DFT results

An N atom (bonded to 2 C and Zr) of intact adsorbed ZrCp(NMe2)3 on bare amorphous InGaZnO4 (coverage 0.86 per nm²) was studied in r2SCAN+rVV10 (remark: one small patch, and a learned potential made the glass; at best metastable, as a reacted form is lower), where its shortest bond length N-C equals 1.45 Å, its longest bond length N-C equals 1.46 Å, its bond length N-Zr equals 2.09 Å and its height above the adsorbate-free surface's top heavy atom equals 1.6 Å.